First-principles data

Formula & Space group & Theory & Result \\
\hline
FeNiRh$_{2}$Pt & P2$_{1}$/m, No. 11 & r²SCAN & density of states at the Fermi energy 0.70 per eV per atom \\
ordered RbNa$_{0.5}$Li$_{0.5}$Se & Ibam, No. 72 & r2SCAN+rVV10 & abs(C$_{Q}$) for Na 1.59 MHz; highest nuclear quadrupole resonance frequency of sodium 0.866 MHz; electric field gradient V$_{zz}$ at Li -0.04 ×10²¹ V/m²; asymmetry parameter η of the Li EFG tensor 0.86; abs(C$_{Q}$) for Li 0.038 MHz; highest nuclear quadrupole resonance frequency of lithium 0.021 MHz \\
Cr$_{2}$CoC & Pnma, No. 62 & r²SCAN & density of states at the Fermi energy 0.40 per eV per atom \\
TiPd12Al3 & P4/mmm & r²SCAN & density of states at the Fermi energy 0.64 per eV per atom \\
Cs$_{2}$MnAuCl$_{6}$ & I4/mmm, No. 139 & r2SCAN+U+rVV10 & effective mass of electrons 0.56 m_0 \\
Ba2Au5Ga & I4mm & r²SCAN & occupation n_4p per Ga atom 2.6; occupied Ga 4p band center relative to the Fermi level -3.25 eV \\
Y$_{2}$PdPt & P4/mmm, No. 123 & r²SCAN & plasma frequency 6.37 eV; rms Fermi velocity ⟨v_F²⟩^(1/2) 7.78 ×10⁵ m/s; figure of merit ρ$_{0λ}$ 9.50 ×10⁻¹⁶ Ω m²; minimum unscreened plasma frequency 6.32 eV; maximum plasma frequency 6.48 eV; figure of merit ρλ along the optimal transport axis 9.26 ×10⁻¹⁶ Ω m² \\
Cs$_{5}$SbSe$_{4}$Br$_{2}$ & Amm2, No. 38 & r2SCAN+rVV10 & V/N 44.5 Å3/atom \\
MnIrP & Pnma, No. 62 & r²SCAN & site-projected magnetic moment of Mn 3.66 μB; site-projected magnetic moment of Ir -0.03 μB; site-projected magnetic moment of P -0.08 μB \\
AgAu$_{2}$Zn & P4/mmm, No. 123 & r²SCAN & shortest Au–Zn bond length 2.70 Å; shortest Ag–Au bond length 2.91 Å \\
trigonal Cs2NaNiCl6 & P-3m1, trigonal & r2SCAN+U+rVV10 & V/N 27.2 Å3/atom \\
C$_{17}$H$_{16}$OS & P$\bar{1}$, No. 2 & HSE06 & computed lowest direct bandgap 4.42 eV; computed E$_{g}$ (with SOC) 4.42 eV \\
Y$_{3}$MgAg$_{2}$ & P4/mmm, No. 123 & r²SCAN & ε$_{2}$^inter(0.5 eV) 64; ε$_{2}$^inter(0.75 eV) 46; ε$_{2}$^inter(1 eV) 25; ε$_{2}$^inter(1.25 eV) 16; ε$_{2}$^inter(1.5 eV) 14; ε$_{2}$^inter(2 eV) 11 \\
Sr$_{2}$Au & Pnnm, No. 58 & r²SCAN & computed band gap 0.00 eV \\
Ti$_{6}$ZnBi$_{2}$ & P$\bar{6}$2m, No. 189 & r²SCAN & plasma frequency 1.89 eV; rms Fermi velocity ⟨v_F²⟩^(1/2) 2.07 ×10⁵ m/s; figure of merit ρ$_{0λ}$ 29.4 ×10⁻¹⁶ Ω m²; minimum unscreened plasma frequency 1.23 eV; maximum plasma frequency 2.77 eV; figure of merit ρλ along the optimal transport axis 13.8 ×10⁻¹⁶ Ω m² \\
Ti$_{6}$Pt$_{7}$Ga$_{16}$ & Fm$\bar{3}$m, No. 225 & r²SCAN & ratio of absorption cross-section to particle volume for a small sphere suspended in water at wavelengths of 400 to 700 nm 12 μm²/μm³; ratio of absorption cross-section to particle volume for a small sphere suspended in water at wavelengths of 700 to 1350 nm 4.3 μm²/μm³ \\